At the sX-LDA level, MgCrO4 (Cmcm) shows a theoretical lowest direct band-gap energy E$_{dir}$ of 3.737 eV. At the DFT-r2SCAN level, Ca$_{2}$CuInS$_{4}$ (I$\bar{4}$2m, tetragonal) shows a theoretical lowest direct band-gap energy E$_{dir}$ of 1.326 eV. At the DFT-HSE06 level, delafossite copper indium oxide (R$\bar{3}$m, rhombohedral) (shear strain of +1.2% between the [11$\bar{2}$0] and [1$\bar{1}$00] directions) shows a theoretical lowest direct band-gap energy E$_{dir}$ of 2.641 eV, a strain energy of 0.350 meV per atom and a shear stress τ of 0.682 GPa. According to DFT-HSE06, BiCuS$_{4}$Ti (Imma, orthorhombic) (cell parameters taken from CuBiHfS$_{4}$) has a theoretical lowest direct band-gap energy E$_{dir}$ of 0.848 eV. At the r2SCAN+D3(BJ)-ATM level, B3AlP3As (Pmm2) shows a theoretical lowest direct band-gap energy E$_{dir}$ of 0.263 eV. According to DFT-HSE06, F$_{3}$Na$_{3}$O$_{3}$W (R3, rhombohedral) (uniaxial [0001] strain of +2.4%, laterally clamped) has a theoretical lowest direct band-gap energy E$_{dir}$ of 6.353 eV. According to DFT (LDA), ordered AlP$_{0.5}$As$_{0.5}$ (P$\bar{4}$m2, tetragonal) (under biaxial strain of -1% in the (110) plane) has a theoretical lowest direct band-gap energy E$_{dir}$ of 1.281 eV. At the DFT-HSE06 level, LiInSSe (I212121) shows a theoretical lowest direct band-gap energy E$_{dir}$ of 2.910 eV.